With LAK ΔSCF on r2SCAN geometries, we obtain for the nearest metal to an H on metal at an O vacancy holding two H (charge +2) in InGaZnO4 (amorphous, low density, 5.53 g/cm³) (remark: not checked against measurements; a learned potential made the glass; without the cell's charged background, about 0.2 eV higher per unit of positive charge; some sites include a lasting rearrangement of the glass) an average Ga 2p binding energy shift for 4 sites occupied by Ga, with respect to the Ga average in the defect-free film of 0.25 eV, a minimum Ga 2p core-level binding-energy shift over 4 Ga sites (relative to the Ga mean in the defect-free film) of -0.06 eV and a Ga 2p BE shift vs. the defect-free film's Ga mean (highest of 4 sites occupied by Ga) of 0.56 eV.